Calculations on intermetallic ZnCdAl (P4mm) (-3% strain along [110], no Poisson relaxation) with DFT (PBEsol) (remark: doubtful) yield a longest Zn bond length in the first coordination shell of 2.868 Å. Calculations on ordered Cd0.8Zn0.2Te (Cm) (-0.5% (001) biaxial strain) with DFT (PBEsol) yield a longest Zn bond length in the first coordination shell of 2.661 Å and a strain along the (001) plane normal of 0.557 %. Calculations on cadmium zinc oxide (CdZn2O3) (Cm) (uniaxially strained by +1% along [010]) with DFT (PBEsol) yield a longest Zn bond length in the first coordination shell of 2.037 Å and a mean transverse strain ε_trans of -0.380 %. Calculations on BaZnOSe (Pm) (-1.5% (001) biaxial strain) with DFT (PBE) yield a longest Zn bond length in the first coordination shell of 2.046 Å and a strain along the (001) plane normal of 1.568 %. With DFT (PBEsol), we obtain for CdZn5S3Se3 (Cm) (-0.5% biaxial strain in the (001) plane) a longest Zn bond length in the first coordination shell of 2.456 Å and a strain along the (001) plane normal of 0.513 %. Calculations on Cd3ZnSe4 (Pm) (+1.6% uniaxial strain along [100]) with r2SCAN meta-GGA yield a longest Zn bond length in the first coordination shell of 2.517 Å and a mean transverse strain ε_trans of -0.482 %. With DFT-LDA, we obtain for CdZnV2O7 (C2) (+1.5% biaxial strain in the (001) plane) a longest Zn bond length in the first coordination shell of 2.122 Å and a strain along the (001) plane normal of -1.773 %. With DFT (PBEsol), we obtain for intermetallic NiZnGa4 (C2/m) (-1.5% (001) biaxial strain) a longest Zn bond length in the first coordination shell of 2.675 Å and a strain along the (001) plane normal of 1.471 %. With DFT (PBE), we obtain for intermetallic Nd2Zn3Tl3 (Pmmm) (-0.8% (010) biaxial strain) a longest Zn bond length in the first coordination shell of 3.381 Å and a strain along the (010) plane normal of 0.798 %. Calculations on ordered Mg0.4Zn0.6O (Imm2) (+2.4% (010) biaxial strain) with DFT (PBEsol) yield a longest Zn bond length in the first coordination shell of 2.005 Å and a strain along the (010) plane normal of -2.028 %. Calculations on CdZn3O4 (Cm) (+3.6% biaxial strain in the (001) plane) with DFT (PBEsol) yield a longest Zn bond length in the first coordination shell of 2.041 Å and a strain along the (001) plane normal of -4.739 %. Calculations on ordered Cd0.25Zn0.75Se (Pmm2) with DFT (PBE) yield a longest Zn bond length in the first coordination shell of 2.506 Å.